DFT results

Formula & Symmetry & Method & Formation enthalpy [eV per atom] \\
\hline
cobalt platinum oxide CoPt2O6 & No. 162 & GGA-PBEsol & -0.56 \\